First-principles data

Compound & Symmetry & Theory & Volume per atom [Å³/atom] \\
\hline
Ag16Cu7KP8S32 & I-4 & r2SCANh & 20 \\
MnO6TeZn & P312 & r2SCAN+U+rVV10 & 11 \\